Crystal & Symmetry & System & Theory & Remark & Result & observed \\
\hline
ordered In$_{0.5}$Ga$_{0.5}$As$_{0.5}$Sb$_{0.5}$ & #160 & point defect $\mathrm{Sb_{i}}^{0}$, 52-atom cell, from the pure elements & PBE & doubtful: it includes the strain energy of another functional's geometry & formation energy 3.2 eV & - \\
GeSiCSn & #160 & - & PET-OMAD-S (machine-learned potential) & - & ΔH$_f$ 0.3 eV atom⁻¹ & - \\
trigonal Te(0001) surface & #152 & 17.9 Å film & HSE03 & - & theoretical energy band gap 0.3 eV & bulk Te (P3121): band gap 0.33 eV (0 K) \\
HfZrNbN3 & Imm2 & neutral Nb-on-Hf antisite, 30-atom cell & r2SCAN & - & DOS within ~0.4 eV of E$_F$ 0.307 states/eV per atom & - \\